Within MEAM (force field), MnFe2Ni3 (P4/mmm, tetragonal) is found to have a compression modulus of 173 GPa.

In2TeSe (R3m) was studied in DFT-LDA, where its minimum optical phonon frequency ω_min at the Γ point (imaginary modes negative) equals 36.31 cm-1.

Within PBE0@PBE, PbGeS2 (Pmc21) is found to have a calculated bandgap of 2.21 eV.

HfPtSe4 (P2/m, monoclinic) (+1.6% biaxial strain in the (100) plane) was studied in PBE+D3(BJ), where its first-shell Pt bond distance (max.) equals 2.583 Å and its (100) out-of-plane strain equals -1.548 %.

Within DFT (PBE), Sc5InN6 (C2/m, monoclinic) is found to have an electron effective mass m* of 0.42 m_0.

Within DFT-LDA, Cs2ZnS2 (Ibam, orthorhombic) (remark: doubtful) is found to have a harmonic average of the effective mass of holes over crystal directions of 1.504 m_0.

Pt2PdNiGe4 (Pm) (-1.5% uniaxial strain along [001]) was studied in DFT (PBEsol), where its first-shell Ge bond distance (max.) equals 2.895 Å and its average strain perpendicular to the loading direction equals 0.519 %.

GeSi2O6 (C222) was studied in rigid-ion Morse (force field), where its average volume per atom equals 14.9 Å^3/atom.